HSE06 run on monoclinic zirconium dioxide (space group P21/c, #14), Zr-site Nb next to H in an interstitial position, charge -1, spin 1/2, about C1 symmetry, nucleus: Nb with 1 H at 1.77 Å and 7 O at 2.08 to 2.34 Å, part of the defect and with the most spin (remark: transition-metal guests' couplings missed their lab check; much of the isotropic part may be the PAW potential's error; the PAW potential put a test molecule's isotropic part far off; the orbital term is left out, and may be large) finished: isotropic HFCC of niobium-93 = -309 MHz